HfSSe (S-Hf-Se from the bottom) on HfS2 bilayer with the HfS2 layer on AbC and the HfSSe layer on BcA sites, sites labeled bottom to top, uppercase for anions and lowercase for cations, strained to the same lattice parameter
functional: optB86b-vdW
remark: not checked against measurements
potential step ΔV (upper minus lower vacuum): 2.3 mV
interlayer shear mode frequency in the rigid-layer approximation: 9.6 cm^-1
layer-breathing mode (LBM) frequency for rigid layers: 29.1 cm^-1

bilayer of PtSSe (Se-Pt-S from the bottom) on H-MoTe2 in AbA CbA stacking, sites labeled bottom to top, uppercase for anions and lowercase for cations, strained to the same lattice parameter
functional: HSE06-D3(BJ) on r2SCAN+rVV10 geometries
remark: not checked against measurements
potential step ΔV (upper minus lower vacuum): -873.8 mV

an antiparallel bilayer of CdI2-type ZnBr2 on ZrS2 in AbC CbA stacking, sites lettered from the bottom, anions in capitals, strained to a common lattice
functional: rev-vdW-DF2
remark: not checked against measurements
potential step ΔV (upper minus lower vacuum): 121.1 mV

AbA BcB-stacked Janus bilayer MoSSe (Se-Mo-S/S-Mo-Se), ε_biaxial = +4%, registry given bottom first, anions in caps
functional: optB86b-vdW
remark: not checked against measurements
potential step ΔV (upper minus lower vacuum): -81.5 mV
interlayer shear mode frequency in the rigid-layer approximation: 20.5 cm^-1
layer-breathing mode (LBM) frequency for rigid layers: 34.4 cm^-1
VB1–VB2 splitting at K: 85 meV
site-averaged interlayer electrostatic potential difference φ_upper − φ_lower: -80.6 mV

bilayer with SnSe2 below and ZrSSe above, AbC AcB stacking, ZrSSe layered S-Zr-Se from the bottom, sites labeled bottom to top, uppercase for anions and lowercase for cations, strained to the same lattice parameter
functional: optB86b-vdW
remark: not checked against measurements
potential step ΔV (upper minus lower vacuum): -86.5 mV
interlayer shear mode frequency in the rigid-layer approximation: 12.5 cm^-1
layer-breathing mode (LBM) frequency for rigid layers: 29.9 cm^-1

bilayer of GaSe-type GaInS2 (S-Ga-In-S from the bottom) in AbbA AbbA stacking, stacking listed bottom to top, anions in uppercase
functional: HSE06-D3(BJ) on r2SCAN+rVV10 geometries
remark: not checked against measurements
potential step ΔV (upper minus lower vacuum): -812.1 mV

parallel bilayer of H-WTe2 on SnS2 in AbC BcB stacking, sites labeled bottom to top, uppercase for anions and lowercase for cations, strained to the same lattice parameter
functional: optB86b-vdW
remark: not checked against measurements; rough, as the gap is nearly or fully closed
potential step ΔV (upper minus lower vacuum): 368.2 mV
interlayer shear mode frequency in the rigid-layer approximation: 18.5 cm^-1
layer-breathing mode (LBM) frequency for rigid layers: 29.3 cm^-1

a parallel bilayer of MgBr2 on HfSe2 midway between AbC AbC and AbC BcA stacking, sites lettered from the bottom, anions in capitals, strained to a common lattice
functional: HSE06-D3(BJ) on r2SCAN+rVV10 geometries
remark: not checked against measurements
potential step ΔV (upper minus lower vacuum): 71.6 mV

bilayer CdI2 stacked AbC AcB with one layer rotated in plane by 180°, stacking listed bottom to top, anions in uppercase
functional: r2SCAN+rVV10
remark: not checked against measurements
potential step ΔV (upper minus lower vacuum): 2.2 mV
site-averaged interlayer electrostatic potential difference φ_upper − φ_lower: 3.3 mV
interlayer electron transfer (bottom to top): -0.10 ×10¹² cm⁻²

bilayer of H-MoSTe (S-Mo-Te from the bottom) in AbA AbA stacking, stacking listed bottom to top, anions in uppercase
functional: rev-vdW-DF2
remark: not checked against measurements; rough, as the gap is nearly or fully closed
potential step ΔV (upper minus lower vacuum): 2561.1 mV

PtSSe (Se-Pt-S from the bottom) on ZrS2 bilayer midway between AbC AbC and AbC BcA stacking, sites labeled bottom to top, uppercase for anions and lowercase for cations, strained to the same lattice parameter
functional: optB86b-vdW
remark: not checked against measurements
potential step ΔV (upper minus lower vacuum): -596.1 mV

bilayer with HfSe2 below and SnSSe above, AbC AcB stacking, SnSSe layered Se-Sn-S from the bottom, sites labeled bottom to top, uppercase for anions and lowercase for cations, strained to the same lattice parameter
functional: HSE06-D3(BJ) on r2SCAN+rVV10 geometries
remark: not checked against measurements
potential step ΔV (upper minus lower vacuum): -293.6 mV